## CaCu5-type Co5La
DFT (PBE) results
crystal density: 8.285 g/cm³
mean distance to the closest neighbouring atom: 2.530 Å
cell length a: 5.036 Å
cell parameter along the c axis: 3.957 Å
mean distance between the Co site and its first-shell neighbors: 2.476 Å
measured: density = 7.983 g/cm³ (CaCu5 type, X-ray density), a = 5.1, c = 3.968 Å (CaCu5 type)

## CuPt-ordered In2PAs (#160)
DFT (PBEsol) results
crystal density: 5.232 g/cm³
mean distance to the closest neighbouring atom: 2.565 Å

## Mg2FeVO6 (P4/mmm)
DFT (PBEsol) results
crystal density: 4.163 g/cm³
mean distance to the closest neighbouring atom: 1.956 Å
cell length a: 3.703 Å
cell parameter along the c axis: 7.311 Å
average distance from the Mg site to its 12 nearest neighbors: 2.616 Å

## InGa2N3 (P3m1)
DFT (PBEsol) results
crystal density: 6.454 g/cm³
mean distance to the closest neighbouring atom: 1.969 Å

## NbTaRb2O6 (#225)
DFT (PBE) results
crystal density: 6.662 g/cm³
mean distance to the closest neighbouring atom: 2.203 Å
cell length a: 8.139 Å
average distance from the Rb site to its 12 nearest neighbors: 2.878 Å

## TaHfCo4Si4 (#65)
DFT (PBE) results
crystal density: 9.007 g/cm³
mean distance to the closest neighbouring atom: 2.349 Å
cell length a: 5.197 Å
b: 9.659 Å
cell parameter along the c axis: 5.197 Å
average distance from the Ta site to its 16 nearest neighbors: 2.937 Å

## cubic barium stannate (#221)
DFT (PBE) results
crystal density: 6.939 g/cm³
mean distance to the closest neighbouring atom: 2.260 Å
cell length a: 4.175 Å
average distance from the Sn site to its 6 nearest neighbors: 2.087 Å
measured: density = 7.232 g/cm³ (perovskite type, X-ray cell volume), a = 4.117 Å (cubic)

## Zn2CuO3 (#8)
DFT (PBEsol) results
crystal density: 5.769 g/cm³
mean distance to the closest neighbouring atom: 1.947 Å
cell length a: 16.62 Å
b: 3.201 Å
cell parameter along the c axis: 5.561 Å
conventional unit cell angle β: 109.4 degrees

## PbHgTe2 (P3m1)
DFT (PBEsol) results
crystal density: 6.916 g/cm³
mean distance to the closest neighbouring atom: 2.887 Å
cell length a: 4.585 Å
cell parameter along the c axis: 8.745 Å
average distance from the Pb site to its 4 nearest neighbors: 3.145 Å

## rock-salt AlAs (Fm-3m)
DFT (PBE) results
crystal density: 4.532 g/cm³
mean distance to the closest neighbouring atom: 2.653 Å
cell length a: 5.306 Å
shortest Al nearest-neighbor distance: 2.653 Å
measured: AlAs (zincblende, F-43m): density = 3.74 g/cm³ (300 K)

## InGaPBi (#25)
DFT (PBE) results
crystal density: 5.939 g/cm³
mean distance to the closest neighbouring atom: 2.590 Å
cell length a: 4.275 Å
b: 4.397 Å
cell parameter along the c axis: 6.314 Å
average distance from the Ga site to its 4 nearest neighbors: 2.618 Å

## MoZrN2 (#156)
DFT (PBEsol) results
crystal density: 6.749 g/cm³
mean distance to the closest neighbouring atom: 2.003 Å
cell length a: 3.203 Å
cell parameter along the c axis: 5.959 Å
average distance from the Zr site to its 4 nearest neighbors: 2.097 Å

## GeSn2C3 (#156)
rev-vdW-DF2 results
crystal density: 6.272 g/cm³
mean distance to the closest neighbouring atom: 1.985 Å
cell length a: 3.052 Å
cell parameter along the c axis: 11.36 Å
mean distance between the Sn site and its first-shell neighbors: 2.174 Å

## TiSc2BaO6 (#155)
DFT (PBE) results
crystal density: 4.547 g/cm³
mean distance to the closest neighbouring atom: 1.988 Å
cell length a: 5.657 Å
cell parameter along the c axis: 14.67 Å
average distance from the Ti site to its 3 nearest neighbors: 1.838 Å

## InGaSe2 (I222)
DFT (PBEsol) results
crystal density: 5.854 g/cm³
mean distance to the closest neighbouring atom: 2.664 Å
cell length a: 6.471 Å
b: 7.721 Å
cell parameter along the c axis: 7.777 Å
average distance from the Se site to its 2 nearest neighbors: 2.530 Å

## Ge2BC2 (#139)
DFT (PBEsol) results
remark: doubtful
crystal density: 5.049 g/cm³